Simulation summary

With DFT-r2SCAN, we obtain for DyTc2 (P63/mmc) an avg. Bader vol. (Dy) of 15.6 Å³ and an avg. Bader vol. (Tc) of 19.5 Å³.

With r2SCAN+rVV10, we obtain for Ba3Pd2P3 (Cmcm) an avg. Bader vol. (Ba) of 26.2 Å³, an avg. Bader vol. (Pd) of 22.4 Å³ and an avg. Bader vol. (P) of 25.7 Å³.

Calculations on Ba6Au2NS (P2_1/c) with r2SCAN+rVV10 yield an avg. Bader vol. (Ba) of 32.4 Å³, an avg. Bader vol. (Au) of 49.4 Å³, an avg. Bader vol. (N) of 20.3 Å³ and an avg. Bader vol. (S) of 33.9 Å³.

Calculations on Ti2Pt3Zn2 (R-3m) with DFT-r2SCAN yield an avg. Bader vol. (Ti) of 9.8 Å³, an avg. Bader vol. (Pt) of 21.7 Å³ and an avg. Bader vol. (Zn) of 14.1 Å³.

With r2SCAN+rVV10, we obtain for ordered W0.25Mo0.75S2 (P-6m2) an avg. Bader vol. (W) of 12.7 Å³, an avg. Bader vol. (Mo) of 12.4 Å³ and an avg. Bader vol. (S) of 20.9 Å³.

Calculations on SrAu2Al2 (I4/mmm) with DFT-r2SCAN yield an avg. Bader vol. (Sr) of 19.1 Å³, an avg. Bader vol. (Au) of 31.0 Å³ and an avg. Bader vol. (Al) of 13.9 Å³.

Calculations on Rh2CuSn4 (R-3m) with DFT-r2SCAN yield an avg. Bader vol. (Rh) of 20.2 Å³, an avg. Bader vol. (Cu) of 14.9 Å³ and an avg. Bader vol. (Sn) of 21.2 Å³.

Calculations on Ba2AlSbS5 (Pnma) with r2SCAN+rVV10 yield an avg. Bader vol. (Ba) of 26.9 Å³, an avg. Bader vol. (Al) of 4.8 Å³, an avg. Bader vol. (Sb) of 23.0 Å³ and an avg. Bader vol. (S) of 32.1 Å³.

With DFT-r2SCAN, we obtain for BaMg2GaSi (I4mm) an avg. Bader vol. (Ba) of 27.9 Å³, an avg. Bader vol. (Mg) of 8.6 Å³, an avg. Bader vol. (Ga) of 38.8 Å³ and an avg. Bader vol. (Si) of 40.1 Å³.

With DFT-r2SCAN, we obtain for NaTlRuF6 (P312) an avg. Bader vol. (Na) of 8.4 Å³, an avg. Bader vol. (Tl) of 32.2 Å³, an avg. Bader vol. (Ru) of 10.6 Å³ and an avg. Bader vol. (F) of 16.8 Å³.

With DFT-r2SCAN, we obtain for Ba2Pd4AgSn3 (P-4m2) an avg. Bader vol. (Ba) of 26.2 Å³, an avg. Bader vol. (Pd) of 23.8 Å³, an avg. Bader vol. (Ag) of 21.8 Å³ and an avg. Bader vol. (Sn) of 24.1 Å³.

Calculations on UVC2 (Pnma) with DFT-r2SCAN yield an avg. Bader vol. (U) of 15.9 Å³, an avg. Bader vol. (V) of 8.8 Å³ and an avg. Bader vol. (C) of 11.4 Å³.

With r2SCAN+rVV10, we obtain for Al2SiTe (I-42d) an avg. Bader vol. (Al) of 9.5 Å³, an avg. Bader vol. (Si) of 40.8 Å³ and an avg. Bader vol. (Te) of 45.2 Å³.

With DFT-r2SCAN, we obtain for NaLiTlSb (F-43m) an avg. Bader vol. (Na) of 9.1 Å³, an avg. Bader vol. (Li) of 4.3 Å³, an avg. Bader vol. (Tl) of 34.5 Å³ and an avg. Bader vol. (Sb) of 49.6 Å³.

With r2SCAN+rVV10, we obtain for La6RhP2S3 (C2/m) an avg. Bader vol. (La) of 22.4 Å³, an avg. Bader vol. (Rh) of 31.3 Å³, an avg. Bader vol. (P) of 31.2 Å³ and an avg. Bader vol. (S) of 29.3 Å³.

With DFT-r2SCAN, we obtain for Y2Rh (Pnma) an avg. Bader vol. (Y) of 18.2 Å³ and an avg. Bader vol. (Rh) of 37.1 Å³.